LaRe₃Si₂ (P6/mmm) by LDA (VWN) (remark: doubtful) -> D(E) averaged from about 0.2 eV below to about 0.2 eV above EF 0.782 states/eV per atom
Sm₂Fe₅Ni₁₂ (R3̄m) by PBE -> volume per atom 13.0 Å^3/atom